Calculated properties

[PBEsol+DMFT] Pd3NiS4 in P42/m, tetragonal: largest long-lived d-shell local moment in the paramagnetic state = 0.146 μB, largest instantaneous d-electron local moment = 0.995 μB